Computed values

HfZn₂Ga₂ (space group Cmmm)
functional: PBE
compression modulus: 96 GPa

Rb₃MnF₇ (space group P4/mbm)
functional: r2SCAN+U
compression modulus: 30 GPa

Ta₃V₂WSi (space group Cmm2)
functional: r2SCAN
compression modulus: 223 GPa

NaAu3Tl2As2 (space group R3m)
functional: r2SCAN+rVV10
compression modulus: 40 GPa

BaPbTi₂O₆ (space group I4mm)
functional: PBE
compression modulus: 59 GPa

MoBO₄ (space group I4₁/amd)
functional: r2SCAN+U
compression modulus: 258 GPa

LaAu₂ (space group P6/mmm)
functional: PBE
compression modulus: 76 GPa

Al₇CrO₁₀(OH)₄ (space group P1)
functional: r2SCAN+U
compression modulus: 209 GPa

NiCoO2 (space group R-3m)
functional: r2SCAN+U
compression modulus: 203 GPa

TlCoMn₃O₈ (space group Cm)
functional: r2SCAN+rVV10
compression modulus: 170 GPa

Mo₄Ni₃Ga₂ (space group I4/mmm)
functional: PBE
compression modulus: 190 GPa

PdPtS2 (space group Pmmm), no spin
functional: r2SCAN
compression modulus: 125 GPa

YCo2Si (space group R-3m)
functional: PBE
compression modulus: 110 GPa

Cs₂HgTe₄ (space group I4̄2d)
functional: r2SCAN+rVV10
compression modulus: 14 GPa

KMgAlWO₆ (space group P312)
functional: r2SCAN+rVV10
compression modulus: 68 GPa

calcium magnesium disilicate diopside
functional: r2SCAN
compression modulus: 116 GPa
lab value: bulk modulus = 108 GPa (diopside, Reuss average from single-crystal elastic constants)

NbNiB (space group Cmcm)
functional: PBE
compression modulus: 239 GPa

RaCdSnTe₄ (space group I4̄)
functional: r2SCAN+rVV10
compression modulus: 21 GPa

KLiSe (space group P4/nmm)
functional: PBE
compression modulus: 24 GPa

AuInSn (space group F4̄3m)
functional: r2SCAN
compression modulus: 73 GPa

LaCrN2 (space group P4/mmm)
functional: PBE
compression modulus: 182 GPa

dicopper sulfide (space group P4₃2₁2)
functional: r2SCAN+rVV10
compression modulus: 108 GPa

In₂Ti₃TeO₁₂ (space group P2)
functional: r2SCAN
compression modulus: 176 GPa

TaRh₃B (space group Pm3̄m)
functional: r2SCAN
compression modulus: 261 GPa

LaTi(BO₃)₂ (space group P1̄)
functional: r2SCAN
compression modulus: 148 GPa

Hf3Ga11 (space group P4/mmm)
functional: PBE
compression modulus: 88 GPa

BiCuSe2 (space group Pnma)
functional: r2SCAN+rVV10
compression modulus: 51 GPa

Al(OH)F₂ (space group P1)
functional: r2SCAN
compression modulus: 64 GPa

Rb₃AlO₃ (space group C2/m)
functional: r2SCAN+rVV10
compression modulus: 45 GPa

Eu₃BeON₂ (space group P4/mmm)
functional: r2SCAN
compression modulus: 90 GPa

ordered BeI₁.₅Cl₀.₅ (space group C2)
functional: r2SCAN+rVV10
compression modulus: 16 GPa

HgCoAlO4 (space group Imma)
functional: PBE
compression modulus: 170 GPa